First-principles data

Mo(CH2CHCH)Cp(CO)2 adsorbed on Mo(110) by optB88-vdW//rev-vdW-DF2 (remark: the same calculation in rev-vdW-DF2 missed its lab check) -> E<sub>f</sub> (vs. Mo(s), CH<sub>4</sub>(g), H<sub>2</sub>O(g), H<sub>2</sub>(g)) 6.90 eV